| formula | symmetry | system | method | remark | result |
|---|---|---|---|---|---|
| W-Ir-Rh compound W2IrRh | #139 | (100)-oriented surface, 3.9 Å film | HSE06 | doubtful | work function 4.52 eV |
| HfSbS4 | #12 | two-dimensional crystal, 1 layer | r2SCAN+rVV10 | - | density of states N(E) averaged over approximately EF ± 0.2 eV 0.309 states/eV per atom |
| In5NP3As | #8 | (010)-oriented surface, 6.1 Å film | LDA | doubtful: it includes the strain energy of another functional's geometry | γ_surf 0.81 J/m² |
| Rb3TlLa2In2O8 | #12 | - | PBEsol | - | electron effective mass 0.32 m_0 |
| MgCd2Se2Te | #156 | - | HSE06 | - | heat of formation -0.89 eV/atom |
| calcium tin oxide (Ca2SnO4) | #55 | Sc_Sn, 1 in 4 | r2SCAN+D3(BJ) | - | net spin magnetisation per cell 1 Bohr magnetons; largest local spin magnetic moment μ_spin 0.268 Bohr magnetons |
| Ag2Cu | Fmmm | (110) surface, 7.6 Å film | PBEsol | - | γ_surf 1.39 J/m² |
| Cd5Hg2S6Se | #44 | Mn_Cd (site 3 of 5), 1 in 10 | vdW-DF-cx | - | calculated width of the largest electronic gap close to EF 0.372 eV; calculated energy gap between occupied and unoccupied states 0.372 eV |
| Pd-Ag compound Pd4Ag | #166 | (10-11)-oriented surface, 7.1 Å film | HSE06 | - | work function 4.86 eV |
| AgIn3Sn2S8 | R3m | Br substituting for S (next to 1 Ag, 2 In and 1 Sn), 1 in 16 | PBEsol | - | density of states N(E) averaged over approximately EF ± 0.4 eV 0.103 states/eV per atom |
| barium iron tantalum oxide (Ba2FeTaO6) | #123 | neutral Ba_i, 30-atom cell, from the pure elements | HSE06 | not the ground state; doubtful: it includes the strain energy of another functional's geometry | formation energy E_f 8.78 eV |
| Zr-Rh-Ga compound ZrRhGa | #189 | (10-10)-oriented surface, 12.5 Å film | HSE06 | - | calculated bandgap 0.00 eV |